Simulation summary

Crystal & Symmetry & Case & experiment & Functional & Remark & Result \\
\hline
Sb1 Zr1 & No. 194 & - & - & DFT-r2SCAN & - & phonon-limited resistivity at 300 K along the best direction 23.30 μΩ cm; ratio of the highest to the lowest resistivity by direction 3.09; phonon-limited resistivity at 77 K by Ziman's formula in r2SCAN 7.85 μΩ cm; rise of the phonon-limited resistivity with temperature at 300 K in r2SCAN 0.35 % per K; Drude lifetime of the electrons at 300 K in r2SCAN 10.6 fs; plasma energy in r2SCAN 3.29 eV \\
Ag2 Sb1 Te4 Tl3 & No. 12 & - & - & r2SCAN+rVV10 & - & computed band gap 0.42 eV \\
O4 Sn1 Ti1 & No. 65 & - & - & an independent-particle absorption spectrum (r2SCAN, shifted to G0W0's gap) & - & Abbe number 25.9; spread of the onset of absorption between polarisations 0.46 eV; limiting solar efficiency of a film 500 nm thick 0.0 %; absorption coefficient at 315 nm 0.06 per μm; birefringence at 315 nm 0.255; refractive index at 315 nm 2.44 \\
Zr5Ir3N & P4/mmm & - & - & DFT-r2SCAN & - & net magnetic moment 0.00 μB per atom \\
LiMgAgIn & F-43m & - & - & DFT-r2SCAN & - & formation energy -0.28 eV per atom \\
Hf2Cl7 & C2 & - & - & r2SCAN+rVV10 & - & net magnetic moment 0.00 μB per atom \\
Ba3 Cl1 I5 & No. 38 & - & - & r2SCAN, of the electrons alone & - & birefringence 0.041; refractive index 1.985 \\
Cu1 Sb2 Yb1 & No. 129 & - & - & DFT-r2SCAN & - & density 8.75 g/cm³; energy above competing phases -16 meV/atom; cohesive energy 3.37 eV/atom; states at Fermi level 0.60 per eV per atom \\
PbI4 & I-42m & - & - & optB86b-vdW & - & density 5.41 g/cm³; energy above competing phases 234 meV/atom \\
Cu1 Li2 O4 Ta1 & No. 12 & - & - & DFT-r2SCAN & - & net magnetic moment 0.00 μB per atom \\
Ge2 In1 Nd2 & No. 127 & - & - & DFT-r2SCAN & 4f moments left out & net magnetic moment 0.00 μB per atom \\
C7 Nb8 & No. 225 & - & - & DFT-r2SCAN & - & net magnetic moment 0.00 μB per atom \\
C1 Mg1 N2 & No. 166 & - & - & r2SCAN+rVV10 & - & shear modulus 26.3 GPa; Young's modulus 73.1 GPa \\
TlPdPS4 & I4/mcm & - & - & r2SCAN+rVV10 & without LO-TO splitting & highest zone-center phonon frequency 578 cm⁻¹ \\
Na1 P4 Sc4 & No. 129 & - & - & a learned potential, at 300 K with vibrations, on a structure that the potential relaxed and DFT didn't & - & volume at 300 K with vibrations by a learned potential 21.12 Å³ per atom \\
cubic LuH₂ & - & - & density 9.22 g/cm³ (fluorite) & DFT-r2SCAN & - & density 9.45 g/cm³; energy above competing phases -27 meV/atom; cohesive energy 3.76 eV/atom; states at Fermi level 0.18 per eV per atom \\
Ga1 K1 O4 Sn1 & No. 59 & - & - & DFT-r2SCAN & - & computed least direct gap 3.59 eV \\
Tl2ZrF6 & P-3m1 & - & - & r2SCAN+rVV10 & - & highest vibration at Γ, without the longitudinal shift 574 cm⁻¹; strongest Raman line between 120 and 400 cm⁻¹ 201 cm⁻¹; scattering efficiency of the strongest Raman line between 120 and 400 cm⁻¹ 55.7 10⁻⁹ per cm and steradian; scattering efficiency of all the Raman lines between 120 and 400 cm⁻¹, longitudinal ones aside 64.4 10⁻⁹ per cm and steradian; share of the strongest Raman line between 120 and 400 cm⁻¹ in the spectrum's area 39 % \\
Al1 F4 Li1 & No. 12 & - & - & DFT-r2SCAN & without LO-TO splitting & highest zone-center phonon frequency 784 cm⁻¹ \\
Ba2 H6 Ru1 & No. 225 & - & - & the Bethe-Salpeter equation (on r2SCAN's bands) & - & binding energy of the lowest singlet exciton by the Bethe-Salpeter equation 1.062 eV; height of the lowest singlet exciton above the lowest triplet 217.5 meV \\
Br2 H1 Tl1 & No. 140 & - & - & r2SCAN+rVV10 & - & net magnetic moment 0.00 μB per atom \\
Cr2 Ni1 S2 Se2 & No. 12 & element: Ni & - & PBEsol+U+V & - & mean U by linear response 7.23 eV; mean V to the ligands by linear response 0.44 eV; d share of the valence-band top by PBEsol+U+V 7 % \\
Cl4 O1 Pa1 Tl1 & No. 12 & - & - & r2SCAN+rVV10 & - & volume 26.3 Å³ per atom \\
Ge1 P1 Sb1 Zn1 & No. 33 & - & - & DFT-HSE06 & - & computed band gap 1.02 eV \\